DFT results

tetragonal K3Ta(O2)4 (space group I-42m), (101) surface by r2SCAN meta-GGA -> surface energy 0.35 J m-2
TbScGe (space group I4/mmm) by DFT (PBEsol) -> D_calc 6.79 g/cm^3, formation energy with respect to competing phases 8 meV/atom, density of states at the Fermi energy 1.28 per eV per atom